{"compound": "reactant complex (RC) of the protolysis RhF6(g) + PH3(g) → Rh(PH2)F5(g) + HF(g)", "system": "spin-3/2 state", "method": "ωB97X-D3(BJ)", "r_Rh–F (bond cleaved in the reaction) [angstrom]": 1.99, "Rh–F Mayer BO (bond cleaved in the reaction)": 0.43, "r_H–P (bond cleaved in the reaction) [angstrom]": 1.40, "H–P Mayer BO (bond cleaved in the reaction)": 0.94, "Rh–P separation for the bond created by the reaction [angstrom]": 3.42, "Rh–P Mayer BO (bond made in the reaction)": 0.00}
{"compound": "RhF5I + HI → RhF4I2 + HF protolysis transition state in the gas phase", "system": "quartet pathway", "method": "ωB97X-D3(BJ)", "d(Rh–F) of the breaking bond [angstrom]": 1.92, "Mayer bond order (MBO) of the Rh–F bond being broken": 0.62, "d(H–I) of the breaking bond [angstrom]": 1.71, "Mayer bond order (MBO) of the H–I bond being broken": 0.76, "interatomic distance R(Rh-I) of the incipient bond [angstrom]": 2.59, "Mayer bond order (MBO) of the Rh–I bond being formed": 0.82}